HSE12s predicts that a (101̄0) slab of hexagonal Hf2 Zr7 in P6̄2m (14.9-Å-thick slab) has a density of states within about 0.2 eV of the Fermi level of 1.104 states/eV per atom. hybrid DFT (HSE06) predicts that a (101̄1) slab of rhombohedral Ir6 Ta7 in R3̄m (4.5-Å-thick slab) has a density of states within about 0.2 eV of the Fermi level of 0.707 states/eV per atom. hybrid DFT (HSE06) predicts that a (010) slab of orthorhombic Fe1 Pt2 Zr5 in Pbam (10.3-Å-thick slab) has a density of states within about 0.2 eV of the Fermi level of 0.592 states/eV per atom. hybrid DFT (HSE06) gives a (112̄0) slab of rhombohedral ordered Mg₁.₅Zn₁.₅La in R3m (10.0-Å-thick slab) a density of states within about 0.2 eV of the Fermi level of 0.427 states/eV per atom. DFT (PBEsol) predicts that a (100) film of FeIr2Pt (about 8 Å thick, with Co for the outermost Fe) has a density of states within about 0.2 eV of the Fermi level of 1.373 states/eV per atom, a spin polarisation near the Fermi level of -24.41 % and a largest spin moment on one atom of 2.816 μB. DFT (r2SCAN) gives a (101) slab of tetragonal Mo5 Ta1 W4 in P4/mmm (6.2-Å-thick slab) (remark: doubtful) a density of states within about 0.2 eV of the Fermi level of 0.839 states/eV per atom. DFT (LDA) gives hexagonal Bi1 Cu1 Sr1 in P6̄m2 a density of states within about 0.2 eV of the Fermi level of 0.270 states/eV per atom and a mean Fermi velocity of 3.837 10⁵ m/s. r2SCAN+D3(BJ)-ATM predicts that cubic Br6 K2 V1 in Fm3̄m (remark: doubtful: the run may have ended in a false, metastable or unconverged electronic or spin state) has a density of states within about 0.2 eV of the Fermi level of 0.685 states/eV per atom and a spin polarisation near the Fermi level of 99.98 %. DFT (r2SCAN) predicts that a (112̄0) slab of C40 VSi₂ (7.5-Å-thick slab) has a density of states within about 0.2 eV of the Fermi level of 0.600 states/eV per atom. BLYP gives a (010) slab of orthorhombic Pt1 Rh1 W1 in Imm2 (9.7-Å-thick slab) a density of states within about 0.2 eV of the Fermi level of 1.098 states/eV per atom. DFT (PBEsol) gives a (001) slab of monoclinic Al2 Fe8 Si1 in C2/m (10.6-Å-thick slab) a density of states within about 0.2 eV of the Fermi level of 1.036 states/eV per atom, a spin polarisation near the Fermi level of -2.12 % and a largest spin moment on one atom of 2.528 μB. DFT (PBEsol) predicts that a (100) slab of tetragonal Ga1 Rh1 Sr1 in P4/nmm (4.4-Å-thick slab) (remark: doubtful) has a density of states within about 0.2 eV of the Fermi level of 0.666 states/eV per atom. DFT (PBEsol) gives tetragonal Fe1 Ti4 Zn1 in P4/mmm a density of states within about 0.2 eV of the Fermi level of 0.687 states/eV per atom. DFT (LDA) gives cubic Ga2 N1 Sc6 in Fm3̄m a density of states within about 0.2 eV of the Fermi level of 0.833 states/eV per atom. vdW-DF-C09 gives a (100) slab of monoclinic Ag8 In2 Mg1 in C2/m (21.5-Å-thick slab) a density of states within about 0.2 eV of the Fermi level of 0.294 states/eV per atom. DFT (r2SCAN) gives a (112̄0) slab of trigonal C3 Si1 Ti1 W1 in P3m1 (9.5-Å-thick slab) a density of states within about 0.2 eV of the Fermi level of 0.287 states/eV per atom. r2SCAN+SOC predicts that a (112̄0) slab of trigonal C1 N2 Nb1 Zr2 in P3̄m1 (9.6-Å-thick slab) has a density of states within about 0.2 eV of the Fermi level of 0.320 states/eV per atom. DFT (PBEsol) predicts that a (010) slab of orthorhombic Mo3 V1 in Immm (8.7-Å-thick slab) (remark: doubtful) has a density of states within about 0.2 eV of the Fermi level of 0.776 states/eV per atom. DFT (r2SCAN) predicts that the (010) surface of La2NiSn4 in Amm2 (11.3 Å film) has a density of states within about 0.2 eV of the Fermi level of 0.724 states/eV per atom. hybrid DFT (HSE06) predicts that a (001) slab of tetragonal Nb2 Ru1 in I4/mmm (14.4-Å-thick slab) has a density of states within about 0.2 eV of the Fermi level of 1.075 states/eV per atom. hybrid DFT (HSE06) gives a (100) slab of tetragonal La2 S2 Sc1 Te2 in I4/mmm (11.9-Å-thick slab) (remark: doubtful) a density of states within about 0.2 eV of the Fermi level of 0.302 states/eV per atom. optPBE-vdW gives the (0001) surface of Ir in P63/mmc (11.1 Å film) a density of states within about 0.2 eV of the Fermi level of 1.239 states/eV per atom. BLYP predicts that a (110) slab of tetragonal Ni2 V3 in I4/mmm (7.0-Å-thick slab) has a density of states within about 0.2 eV of the Fermi level of 1.496 states/eV per atom. MS-B86bl predicts that the (101) surface of Ti5Sb3 in I4/mcm (7.2 Å film) has a density of states within about 0.2 eV of the Fermi level of 0.971 states/eV per atom. DFT (PBEsol) gives a (110) film of Ge4 Pd2 Sr3 (film thickness ~8 Å, plane indexed on the ordered lattice) a density of states within about 0.2 eV of the Fermi level of 0.610 states/eV per atom. BEEF-vdW gives a (110) slab of tetragonal Co2 Pt1 in I4/mmm (9.3-Å-thick slab) a density of states within about 0.2 eV of the Fermi level of 1.063 states/eV per atom, a spin polarisation near the Fermi level of -70.24 % and a largest spin moment on one atom of 1.906 μB. optB88-vdW predicts that the (010) surface of Ti2VN3 in P21/m (8.8 Å film) has a density of states within about 0.2 eV of the Fermi level of 0.463 states/eV per atom. HSE12 gives a (112̄0) slab of rhombohedral ordered Y₂AgIn₀.₅Ga₀.₅ in R3̄m (12.8-Å-thick slab) a density of states within about 0.2 eV of the Fermi level of 0.437 states/eV per atom. HISS gives a (101) slab of tetragonal Al4 Ge2 Rh1 Y2 in I4/mmm (8.1-Å-thick slab) a density of states within about 0.2 eV of the Fermi level of 0.474 states/eV per atom. DFT (r2SCAN) gives NbV2C in Cmcm a density of states within about 0.2 eV of the Fermi level of 0.458 states/eV per atom. hybrid DFT (HSE06) predicts that tetragonal Si2 Ta2 Ti1 in P4/mbm has a density of states within about 0.2 eV of the Fermi level of 0.194 states/eV per atom. WC predicts that a (100) slab of tetragonal Al1 Cu1 La1 Si2 in I4̄m2 (6.1-Å-thick slab) has a density of states within about 0.2 eV of the Fermi level of 0.536 states/eV per atom.